Computed values

When monoclinic SnTiNaCl6 in C2/c, #15 is calculated with r2SCAN+U+rVV10, the mean Bader basin volume (Na) is 8.7 Å³, the mean Bader basin volume (Ti) is 9.6 Å³, the mean Bader basin volume (Sn) is 22.5 Å³ and the mean Bader basin volume (Cl) is 31.1 Å³.
When cubic AuFe4V in F-43m, #216 is calculated with r²SCAN, the mean Bader basin volume (V) is 11.3 Å³, the mean Bader basin volume (Fe) is 11.9 Å³ and the mean Bader basin volume (Au) is 20.1 Å³.
We ran r2SCAN+rVV10 on tetragonal PaAcS4 in P4/mmm, #123 and found that its mean Bader basin volume (Ac) is 23.1 Å³, its mean Bader basin volume (Pa) is 18.9 Å³ and its mean Bader basin volume (S) is 26.9 Å³.
When orthorhombic HfMnCuSe4 in Imma, #74 is calculated with r²SCAN, the mean Bader basin volume (Cu) is 15.3 Å³, the mean Bader basin volume (Mn) is 11.6 Å³, the mean Bader basin volume (Hf) is 13.2 Å³ and the mean Bader basin volume (Se) is 28.8 Å³.
We ran r2SCAN+rVV10 on C14H10MnN6Ni in C2/m and found that its mean Bader basin volume (Mn) is 9.8 Å³, its mean Bader basin volume (Ni) is 11.8 Å³, its mean Bader basin volume (C) is 11.4 Å³, its mean Bader basin volume (N) is 18.2 Å³ and its mean Bader basin volume (H) is 6.7 Å³.
When RbGeBr2F in P21/m is calculated with r2SCAN+rVV10, the mean Bader basin volume (Rb) is 28.1 Å³, the mean Bader basin volume (Ge) is 22.2 Å³, the mean Bader basin volume (Br) is 40.3 Å³ and the mean Bader basin volume (F) is 17.9 Å³.
When tetragonal AgFe4Hf5 in P4/mmm, #123 is calculated with r²SCAN, the mean Bader basin volume (Hf) is 14.5 Å³, the mean Bader basin volume (Fe) is 17.3 Å³ and the mean Bader basin volume (Ag) is 22.4 Å³.
When tetragonal Sn4GaNi3Y2 in P-4m2, #115 is calculated with r²SCAN, the mean Bader basin volume (Y) is 16.9 Å³, the mean Bader basin volume (Ni) is 17.1 Å³, the mean Bader basin volume (Ga) is 18.3 Å³ and the mean Bader basin volume (Sn) is 23.4 Å³.
When anti-K2NiF4-type Sr4P2O is calculated with r2SCAN+rVV10, the mean Bader basin volume (Sr) is 19.6 Å³, the mean Bader basin volume (P) is 44.3 Å³ and the mean Bader basin volume (O) is 15.4 Å³.
When orthorhombic Pd5Sc2Si3 in Cmc2_1, #36 is calculated with r²SCAN, the mean Bader basin volume (Sc) is 10.7 Å³, the mean Bader basin volume (Pd) is 18.7 Å³ and the mean Bader basin volume (Si) is 13.7 Å³.
When tetragonal Sn4Mg in I4/mmm, #139 is calculated with r²SCAN, the mean Bader basin volume (Mg) is 8.2 Å³ and the mean Bader basin volume (Sn) is 34.5 Å³.
We ran r²SCAN on KNaAmF6 in P-1 and found that its mean Bader basin volume (K) is 18.4 Å³, its mean Bader basin volume (Na) is 8.6 Å³, its mean Bader basin volume (Am) is 14.0 Å³ and its mean Bader basin volume (F) is 14.2 Å³.